Calculated properties

Formula & Case & Functional & Remark & Result \\
\hline
reaction Zr(Cp)* → Zr* + (Cp)* on Al-terminated D023-ZrAl3(110) & - & harmonic transition-state theory on rev-vdW-DF2 & this method missed its lab check on barriers & log10(kf/s⁻¹) at 200 °C -13.9; log10(kf/s⁻¹) at 300 °C -9.3; log10(kf/s⁻¹) at 400 °C -6.0; log10 of the reverse rate constant in s⁻¹ at 300 °C, per site at unit coverages 7.8 \\
SiH₃N(CH₃)₂* → N(CH₃)₂* + SiH₃* on I-precovered, Si-terminated TaSi₂(101̄2) (6.5 I/nm²) & supercell area of 1.53 nm² & harmonic transition-state theory on RPBE//rev-vdW-DF2 & the surface itself rearranges; an adsorbed state may be short-lived; it may split as it lands; the layer rearranges into a higher form than its reference, and a lower one may exist; the search may have missed a lower arrangement of the layer; may be too fast, as any rise to the separated fragments isn't counted; the reactant is unbound in this method, so this means little & log10(kf/s⁻¹) at 200 °C -34.9; log10(kf/s⁻¹) at 300 °C -27.2; log10(kf/s⁻¹) at 400 °C -21.8 \\
reaction Hf(NH2)CpCl2* → Hf(HCl)Cp(NH)Cl* on Hf/N-terminated HfN(100) & - & harmonic transition-state theory on RPBE//rev-vdW-DF2 & probably too high; no saddle, and the path may rise further & log10(kf/s⁻¹) at 200 °C -14.4; log10(kf/s⁻¹) at 300 °C -9.4; log10(kf/s⁻¹) at 400 °C -5.8; 300 °C reverse rate constant, log10(k/s⁻¹) 13.1 \\
SiHCl₂–Cl bond-breaking step SiHCl₃* → SiHCl₂* + Cl* on Si-terminated t-MoSi₂(112) with 4.0 PF₃ nm⁻² preadsorbed & supercell area of 1.24 nm² & harmonic transition-state theory on RPBE//rev-vdW-DF2 & an adsorbed state may be short-lived; the layer has a lower arrangement that the search missed; the search may have missed a lower arrangement of the layer; only an estimate, as no saddle converged; the reactant is unbound in this method, so this means little & log10(kf/s⁻¹) at 200 °C -1.0; log10(kf/s⁻¹) at 300 °C 1.2; log10(kf/s⁻¹) at 400 °C 2.7 \\
reaction NiCp2* + H* → Ni(Cp)* + CpH* on Ni/Si-terminated NiSi(111) precovered with 2.6 H per nm² & supercell area of 1.54 nm² & harmonic transition-state theory on RPBE//rev-vdW-DF2 & the layer rearranges into a higher form than its reference, and a lower one may exist; the path may rise further; the barrier may be too low, as DFT didn't follow the whole path; only an estimate, as no saddle converged; may be too fast, as any rise to the separated fragments isn't counted & log10 of the forward reaction rate per site in s⁻¹ at unit coverages and 200 °C 3.3; log10 of the forward reaction rate per site in s⁻¹ at unit coverages and 300 °C 5.0; log10 of the forward reaction rate per site in s⁻¹ at unit coverages and 400 °C 6.2 \\
reaction Ru(acac)2(CO)₂* → Ru(CH₃C(O)CHC(CH₂)O)(acac)(CO)₂* + H* on Ru(0001) precovered with 5.7 NH per nm² & 1.59 nm² cell, acac: acetylacetonate & harmonic transition-state theory on r2SCAN+rVV10//rev-vdW-DF2 & the same calculation in rev-vdW-DF2 missed its lab check on clean surfaces' barriers; may be too fast, as any rise to the separated fragments isn't counted & log10(kf/s⁻¹) at 200 °C 13.0; log10(kf/s⁻¹) at 300 °C 13.0; log10(kf/s⁻¹) at 400 °C 13.0 \\
reaction Ir(MeCp)(chd)* → Ir(MeCp)* + chd* on Ir(211) & chd: 1,3-cyclohexadiene & harmonic transition-state theory on optB88-vdW//rev-vdW-DF2 & the same calculation in rev-vdW-DF2 missed its lab check on barriers; an adsorbate's ring lies on the surface, and has nearly left its metal; DFT didn't follow the whole path; an earlier saddle may be higher & log10(kf/s⁻¹) at 200 °C 7.2; log10(kf/s⁻¹) at 300 °C 8.2; log10(kf/s⁻¹) at 400 °C 8.9 \\
reaction Ni(iPr-amd)* + H* → Ni* + HiPr-amd* on Al-terminated NiAl(100) & HiPr-amd: N,N'-diisopropylacetamidine, iPr-amd: N,N'-diisopropylacetamidinate & harmonic transition-state theory on RPBE//rev-vdW-DF2 & - & log10 of the forward reaction rate per site in s⁻¹ at unit coverages and 200 °C -0.1; log10 of the forward reaction rate per site in s⁻¹ at unit coverages and 300 °C 2.2; log10 of the forward reaction rate per site in s⁻¹ at unit coverages and 400 °C 3.9; log10 of the reverse rate constant in s⁻¹ at 300 °C, per site at unit coverages 3.8 \\
reaction AlI3* → AlI2* + I* on Al-terminated θ-CuAl2(001) precovered with 15.7 Al per nm² & supercell area of 1.46 nm² & harmonic transition-state theory on optB88-vdW//rev-vdW-DF2 & the same calculation in rev-vdW-DF2 missed its lab check on clean surfaces' barriers; an adsorbed state may be short-lived; may be too fast, as any rise to the separated fragments isn't counted & log10(kf/s⁻¹) at 200 °C 11.2; log10(kf/s⁻¹) at 300 °C 11.4; log10(kf/s⁻¹) at 400 °C 11.6 \\
the reaction Co(tmeda)Cl2* → Co(tmeda)Cl* + Cl* on Co/Si-terminated CoSi(100) precovered with 10.2 H per nm² & 1.56 nm² cell, tmeda: tetramethylethylenediamine & harmonic transition-state theory on rev-vdW-DF2 & this method missed its lab check on clean surfaces' barriers; may be too fast, as any rise to the separated fragments isn't counted & log10(kf/s⁻¹) at 200 °C 12.9; log10(kf/s⁻¹) at 300 °C 13.1; log10(kf/s⁻¹) at 400 °C 13.1; base-10 logarithm of the reaction probability per incident gas molecule at 300 °C, if not blocked by the layer 0.0 \\
the reaction Al(CH3CH(CH2)CH3)2(EtCp)* → Al(CH3CH(CH2)CH3)2* + (EtCp)* on Al/Ru-terminated RuAl(110) & - & harmonic transition-state theory on rev-vdW-DF2 & this method missed its lab check on barriers; an adsorbate's ring lies on the surface, and has nearly left its metal & log10(kf/s⁻¹) at 200 °C 10.8; log10(kf/s⁻¹) at 300 °C 11.4; log10(kf/s⁻¹) at 400 °C 11.8 \\
CHCO(ads) → CHC(ads) + O(ads) on the Rh(100) surface & - & harmonic transition-state theory on RPBE//rev-vdW-DF2 & - & log10(kf/s⁻¹) at 200 °C -8.1; log10(kf/s⁻¹) at 300 °C -4.5; log10(kf/s⁻¹) at 400 °C -2.0; log10 of the reverse rate constant in s⁻¹ at 300 °C, per site at unit coverages -3.4 \\
surface reaction HCOOH_ads → COOH_ads + H_ads on Mo(321) with 1.2 × 10¹⁴ cm⁻² of preadsorbed C₆H₆ & supercell area of 1.67 nm² & harmonic transition-state theory on rev-vdW-DF2 & this method missed its lab check on clean surfaces' barriers & log10(kf/s⁻¹) at 200 °C 10.8; log10(kf/s⁻¹) at 300 °C 11.2; log10(kf/s⁻¹) at 400 °C 11.4; log10 of the reverse rate constant in s⁻¹ at 300 °C, per site at unit coverages 4.7 \\
reaction Sc(N(CH3)2)3* → Sc(N(CH3)2)2* + N(CH3)2* on Al/Sc-terminated Al3Sc(111) precovered with 3.4 CH3CH(CH2)CH3 per nm² & supercell area of 2.03 nm² & harmonic transition-state theory on RPBE//rev-vdW-DF2 & the saddle has no imaginary mode on a rigid slab; may be too fast, as any rise to the separated fragments isn't counted; the reactant is unbound in this method, so this means little & log10(kf/s⁻¹) at 200 °C -35.2; log10(kf/s⁻¹) at 300 °C -27.5; log10(kf/s⁻¹) at 400 °C -22.1 \\
reaction SiH4* + Cl* → SiH3* + HCl* on Si-terminated MnP-type RhSi(011) (axes b < a < c) precovered with 8.8 Cl per nm² & supercell area of 1.58 nm² & harmonic transition-state theory on optB88-vdW//rev-vdW-DF2 & the same calculation in rev-vdW-DF2 missed its lab check on clean surfaces' barriers; DFT didn't follow the whole path & log10 of the forward reaction rate per site in s⁻¹ at unit coverages and 200 °C -1.3; log10 of the forward reaction rate per site in s⁻¹ at unit coverages and 300 °C 0.8; log10 of the forward reaction rate per site in s⁻¹ at unit coverages and 400 °C 2.3; log10 of the reverse rate constant in s⁻¹ at 300 °C, per site at unit coverages 1.2 \\
surface reaction CpAl(N(CH₃)₂)2(ads) → CpAl(N(CH₃)₂)(ads) + N(CH₃)₂(ads) on Al/Rh-terminated RhAl(110) & - & harmonic transition-state theory on RPBE//rev-vdW-DF2 & an adsorbate's ring lies on the surface, and has nearly left its metal & log10(kf/s⁻¹) at 200 °C 12.0; log10(kf/s⁻¹) at 300 °C 12.5; log10(kf/s⁻¹) at 400 °C 12.9 \\